At the r2SCAN+rVV10 level, a vacuum-separated Hf0.5Zr0.5O2 (-111) slab containing 6 cation layers and constructed from the monoclinic structure (space group P21/c) (Hf and Zr in alternate planes, bare, doped with 1 La for Hf and 1 F for O per 44 Å² cell, dopants in the second cation layer) (remark: not checked against measurements) shows a shortest lanthanum–fluorine distance of 2.45 Å and a mean bond-vector change far from the dopant atoms of 0.03 Å.